LaYCd2In2 in P3m1 by DFT (PBEsol) -> V/N 25.5 Å³/atom